First-principles data

At the PW91 level, RbW (space group Pm-3m) (remark: doubtful: the cell and its end members may not have kept one structure) shows a ΔE_mix vs. Im-3m Rb and Im-3m W of 3471 meV/atom.

According to PW91, the Rb-W compound Rb3W (space group Fm-3m, no. 225) (remark: doubtful: the cell and its end members may not have kept one structure) has a ΔE_mix vs. Im-3m Rb and Im-3m W of 1892 meV/atom.

According to PBE, the Rb-W compound RbW3 (space group Fm-3m, no. 225) (remark: doubtful: the cell and its end members may not have kept one structure) has a ΔE_mix vs. Im-3m Rb and Im-3m W of 2075 meV/atom.